Crystal  Symmetry  System  Theory  Remark  Resonant phonon-scattering frequency [THz]
3C-SiC  F-43m  Sr on Si's site, charge +2, 2 unpaired electrons  HSE06 (partly with r2SCAN force constants) + T-matrix  not checked against measurements; the defect's scattering is probably a little low; a weak resonance can come from the cell's size; leaves out scattering by the defect's spin or reorientation; from a small supercell, whose images affect the defect strongly  2.9